First-principles data

r²SCAN run on Ru in P63/mmc, W-C pair (W on Ru's site and interstitial C), 96-site supercell, 2.07 Å apart, sharing 4 host neighbours, C beside 5 Ru finished: shortest C-Ru distance = 1.96 Å